Simulation summary

At the PBEsol level, YGa2AlAs4 (I-42m) (remark: without LO-TO splitting) shows a highest optical phonon frequency at Γ of 332 1/cm. At the PET-OMAD-S (machine-learned potential) level, orthorhombic Ta$_3$InC (Cmcm, orthorhombic) (remark: without LO-TO splitting) shows a highest optical phonon frequency at Γ of 743 1/cm. According to HSE06+D3, H3SBr (R3m) (+3% uniaxial strain along [1-100]) (remark: without LO-TO splitting) has a highest optical phonon frequency at Γ of 2253 1/cm. At the N12 level, monoclinic Zn$_2$SnTe$_2$Se$_2$ (P2, monoclinic) (at p = 4 GPa) (remark: without LO-TO splitting) shows a highest optical phonon frequency at Γ of 230 1/cm. At the PET-OMAD-S (machine-learned potential) level, CaLaAsS (R3m) (remark: without LO-TO splitting) shows a highest optical phonon frequency at Γ of 215 1/cm. At the HSE06 level, rhombohedral CsRbHCl (R3m, rhombohedral) (under biaxial strain of -0.8% in the (0001) plane) (remark: without LO-TO splitting) shows a highest optical phonon frequency at Γ of 551 1/cm. At the PBEsol level, orthorhombic Ta$_5$W$_3$ (Cmmm, orthorhombic) (remark: without LO-TO splitting) shows a highest optical phonon frequency at Γ of 199 1/cm. At the PBEsol level, rhombohedral V$_2$Ta$_3$ (R-3m, rhombohedral) (remark: without LO-TO splitting) shows a highest optical phonon frequency at Γ of 219 1/cm. At the PBEsol level, orthorhombic Cs$_3$TaS$_2$Se$_2$ (Fmm2, orthorhombic) (under biaxial strain of -2% in the (001) plane) (remark: without LO-TO splitting) shows a highest optical phonon frequency at Γ of 430 1/cm. At the PBEsol level, tetragonal Ba$_2$Zn$_2$As$_2$O (I4/mmm, tetragonal) (remark: without LO-TO splitting) shows a highest optical phonon frequency at Γ of 373 1/cm. According to r2SCAN, monoclinic ordered Sn$_{0.25}$Ge$_{0.125}$Si$_{0.625}$ (Pm, monoclinic) (remark: without LO-TO splitting) has a highest optical phonon frequency at Γ of 464 1/cm. At the Hartree-Fock level, tetragonal AgAuCdSiS$_4$ (I-4, tetragonal) (remark: without LO-TO splitting) shows a highest optical phonon frequency at Γ of 528 1/cm. According to SOGGA11, rhombohedral ordered AlP$_{0.25}$As$_{0.25}$Sb$_{0.5}$ (R3m, rhombohedral) (remark: without LO-TO splitting) has a highest optical phonon frequency at Γ of 409 1/cm. At the PBEsol level, monoclinic SrGeAs$_2$O$_8$ (C2/m, monoclinic) (remark: without LO-TO splitting) shows a highest optical phonon frequency at Γ of 905 1/cm. At the PET-OMat-S (machine-learned potential) level, tetragonal Ca$_2$HgP$_2$ (I4/mmm, tetragonal) (remark: without LO-TO splitting) shows a highest optical phonon frequency at Γ of 330 1/cm. At the r2SCAN level, monoclinic CsRb$_2$NbSe$_3$Te (Cm, monoclinic) (+1% axial strain in the [010] direction) (remark: without LO-TO splitting) shows a highest optical phonon frequency at Γ of 319 1/cm.